Computed values

a-InGaZnO (In:Ga:Zn = 2:3:1), O atom (bonded to 1 In and 2 Ga; to 1 In, 2 Ga and 1 Zn without the defect; 3.19 Å from the defect) at interstitial H (charge +1; as a hydroxyl; nearest metals Ga at 2.3 Å, In at 2.6 Å, In at 2.7 Å, In at 2.9 Å and In at 2.9 Å); HSE06 on r²SCAN geometries (remark: such values missed their lab check; a learned potential made the glass); electric quadrupole coupling constant C_Q of the O-17 nucleus: 5.13 MHz
amorphous In-Ga-Zn oxide (In:Ga:Zn = 1:1:2), O atom (bonded to 1 Ga and 3 Zn; 2.92 Å from the defect) at an O vacancy holding one H (charge +1; as H on metal; the missing O was bonded to 2 Ga and 1 Zn; nearest metals Ga at 1.8 Å, Zn at 2.2 Å, Ga at 2.9 Å, Zn at 3.1 Å and Zn at 3.2 Å); LAK on r²SCAN geometries (remark: such values missed their lab check; a learned potential made the glass; includes a lasting rearrangement of the glass; the sign means little, as η is near 1); electric quadrupole coupling constant C_Q of the O-17 nucleus: 2.36 MHz